[DFT (r2SCAN)] monoclinic Ti6Na2O13 in C2/m: mean phonon frequency (Na) = 109 cm-1, mean phonon frequency (Ti) = 326 cm-1, mean phonon frequency (O) = 430 cm-1
[HSE06 + SOC] tetradymite-type Bi2TeSe2, electron transport: Seebeck coefficient at 300 K (doping 1e+18 per cm³) = -217 μV/K, Seebeck coefficient at 300 K (doping 1e+19 per cm³) = -86 μV/K, Seebeck coefficient at 300 K (doping 1e+20 per cm³) = -37 μV/K